Formula & Space group & System & Functional & Remark & Result \\
\hline
MgAg2Cu intermetallic & I-4m2, #119 & (100)-oriented surface, film 3.9 angstroms in thickness & DFT (LDA) & doubtful & work function φ 4.33 eV \\
cesium calcium iodide CsCaI3 & R-3c, #167 & (10-10)-oriented surface, film 7.5 angstroms in thickness & DFT-r2SCAN & - & ionization energy 6.09 eV \\
barium gold aluminum silicide Ba2Au2Al6Si3 & I4mm, #107 & neutral Si vacancy (VSi) (site 2 of 3), 26-atom host supercell, chemical potentials taken from the elemental phases & PET-OMAD-S (machine-learned potential) & - & defect formation enthalpy ΔHf 1.25 eV \\
TaNb2SiC4 & P3m1, #156 & neutral Ta vacancy (VTa), 32-atom simulation cell & DFT-PBEsol & - & D(E) averaged from about 0.4 eV below to about 0.4 eV above EF 0.390 states/eV per atom \\